Crystal & Symmetry & System & Functional & Calculated energy gap [eV] & measured \\
\hline
ScNi2Ga & Cmcm & - & HSE06 & 0.00 & - \\
IrAsO$_{4}$ & C2/c & - & r2SCAN & 0.00 & - \\
WMo2Se6 & P-6m2 & -1.5% biaxial strain in the (0001) plane & LDA & 1.01 & - \\
LaW$_{2}$SiGeC & P4mm & - & HSE06 & 0.00 & - \\
BaMoS$_{4}$ & I4$_{1}$/a & - & LDA & 1.04 & - \\
CdMg$_{2}$ZnS$_{4}$ & P3m1 & P3m1 order with 30% unlike pairs & PBEsol & 1.84 & - \\
CaLaNi2Si4 & Amm2 & - & HSE06 & 0.00 & - \\
Sb4O2S2TeSe & P-1 & P-1 order with 67% unlike pairs & GW (G0W0@HSE06) & 1.40 & - \\
V$_{6}$MnCo & Cmmm & at 10 GPa & HSE06 & 0.00 & - \\
La$_{5}$P$_{4}$Sb & C2/m & +1% biaxial strain in the (001) plane, other dimensions held & r2SCAN & 0.00 & - \\
RbCaCl$_{3}$ & P4/mbm & - & r2SCAN & 5.98 & - \\
Na$_{2}$SiMoN$_{4}$ & I-4 & +1.5% biaxial strain in the (001) plane & AM05 & 2.44 & - \\
orthorhombic Sb$_{2}$Se$_{3}$ & - & +1.5% shear strain between [001] and [010] & DD-RSH-CAM & 1.34 & unstrained Sb2Se3 (orthorhombic, Pnma): band gap 1.2 eV \\
ZrPdSi & Pnma & at 4 GPa & HSE06 & 0.00 & - \\
TaNbN$_{2}$ & Imm2 & -1% biaxial strain in the (001) plane & SCAN & 0.53 & - \\
CdO & Fm-3m & +2.25% uniaxial strain along [001] & HSE03 & 0.55 & CdO (Fm-3m): optical gap 2.29 eV (polycrystal, direct, Burstein-shifted, electron concentration 0.9 to 1.6e20 cm-3, photocurrent quantum yield spectra) \\